Computed values

A substitutional zirconium impurity at the tantalum site (site 2 of 3) in TiTa$_{5}$Al$_{2}$C$_{4}$ in P$\bar{3}$m1, No. 164 (1 in 20) was studied in DFT-PBEsol, where its energy of substitution equals -0.28 eV.
MgAuBiTe3 in P21/m was studied in DFT-r2SCAN, where its Debye temperature Θ$_{D}$ from the average sound velocity equals 140.3 K.
Within DFT-HSE06, a neutral cobalt-site vacancy in Ti$_{3}$Co$_{2}$Ga$_{3}$ in P31m, No. 157 (24-atom cell, from the pure elements) (remark: doubtful: it includes the strain energy of another functional's geometry) is found to have an energy of formation of 0.87 eV.
Within DFT-r2SCAN, a substitutional iron impurity at the cobalt site (next to 9 Co and 3 Cu) in Co$_{4}$Ag$_{5}$Cu$_{3}$ in P3m1, No. 156 (25% Fe) is found to have an electronic DOS in a window of about ±0.4 eV centered on the Fermi energy of 0.578 states/eV per atom, a spin polarization P close to the Fermi level of -54.13 %, a net spin magnetic moment per cell of 8.756 μ_B and a maximum local spin moment of 2.977 μ_B.
A substitutional gold impurity at the nickel site in IrNi in R$\bar{3}$m, No. 166 (1 in 16) was studied in DFT-HSE06 (remark: doubtful: it includes the strain energy of another functional's geometry), where its energy of substitution equals 0.89 eV.
Within DFT-HSE06, a (010) slab of Pt$_{2}$B (about 8 Å thick, with Au for the outermost Pt) is found to have a WF of 4.66 eV.
Ba$_{3}$RaF$_{8}$ in Pm$\bar{3}$m, No. 221 was studied in DFT-r2SCAN, where its polycrystalline transverse sound velocity equals 2.140 km/s and its Debye temperature Θ$_{D}$ from the average sound velocity equals 261.5 K.
RuNi$_{4}$Al$_{5}$ in P4/m, No. 83 was studied in MACE-MPA-0 (machine-learned potential), where its K$_{0}$ equals 173 GPa.
Zr$_{2}$RhCo in Cmcm, No. 63 was studied in DFT-PBEsol, where its formation energy from the elements equals -0.54 eV per atom.
A substitutional silver impurity at the copper site in stannite Cu$_{2}$ZnSiTe$_{4}$ (1 in 8) was studied in DFT-r2SCAN, where its energy of substitution equals 0.21 eV.
Within PBEsol+SOC, ZrCu$_{4}$Al in F$\bar{4}$3m, No. 216 is found to have an electronic DOS in a window of about ±0.4 eV centered on the Fermi energy of 0.556 states/eV per atom.
Within HISS, a substitutional antimony impurity at the selenium site in Ag$_{2}$CdSiS$_{3}$Se in Cm, No. 8 (1 in 4) is found to have a calculated largest gap near E$_{F}$ of 1.091 eV, a calculated electronic gap between occupied and empty levels of 1.091 eV, a net spin magnetic moment per cell of 1 μ_B and a maximum local spin moment of 0.286 μ_B.